DFT results

Compound  Space group  Theory  Shear modulus (Hill average) [GPa]  Young's modulus (Hill average) [GPa]  Elastic constant C11 [GPa]  Elastic constant C12 [GPa]  Elastic constant C13 [GPa]
tetragonal Sn4GeTe5  I4  PBEsol  27.36  67.89  122.6  19.49  -0.38